Calculated properties

Calculations on MnP-type iridium monosilicide [Pnma, orthorhombic] with the learned potential PET-MAD (at r²SCAN's structures) yield a formation energy predicted by a machine-learning potential of -0.731 eV atom⁻¹, a MLIP-predicted E(compound) − E(mixture of competing compositions) of -44 meV per atom and a MLIP pressure at the DFT cell of 0.1 GPa. When IrSi (Pnma) is measured, the formation enthalpy is -134 kJ/mol (298 K).